First-principles data

| crystal | system | theory | remark | result |
|---|---|---|---|---|
| tin cluster of 6 atoms on Ru(0001) precovered with a complete H layer in fcc threefold hollows | lowest heaped or upright form | r²SCAN+rVV10 | - | shortest Sn-Sn internuclear distance in the cluster 2.93 angstrom; d_min to surface H 2.18 angstrom; total Bader charge of the cluster 1.81 e; net Hirshfeld spin moment of the cluster 0.0 μB; adhesion energy relative to the free cluster frozen in its supported geometry (positive = bound) 6.45 eV |
| cluster of 5 Sn atoms on the clean β-Si3N4(0001) surface | lowest flat-lying form | r²SCAN+rVV10 | the surface is metastable, as it has a lower form | shortest Sn-Sn internuclear distance in the cluster 3.26 angstrom; d_min to surface N 2.15 angstrom; total Bader charge of the cluster 3.42 e; net Hirshfeld spin moment of the cluster 0.0 μB; adhesion energy relative to the free cluster frozen in its supported geometry (positive = bound) 16.21 eV |